Simulation summary

HSE run on double perovskite Ba2YSbO6, F substitutional on O finished: (−/+) level relative to the valence band maximum = 4.10 eV, (−/+) level's depth below the conduction band minimum = 1.63 eV
HSE run on InGaZnO4 [P2/m], Ga on Zn's site next to Ga on Zn's site, an ordered alloy (remark: shallow levels aren't counted) finished: stable charge state for all Fermi levels in the gap = 2 e
r2SCAN with HSE06 band edges run on gamma-Y2Si2O7, O vacancy, at (0, 0, 0) on Wyckoff site 2a, growth optimized to form this defect (remark: further charges may be stable) finished: ΔEf(q = +2) with the Fermi energy at the VBM = -6.23 eV, ΔEf(q = 0) with the Fermi energy at the VBM = 1.38 eV
r²SCAN run on CoGeS (010) surface [#14], outermost layer GeS, subsurface Co, from the bulk band edges finished: CBM depth below vacuum = 4.78 eV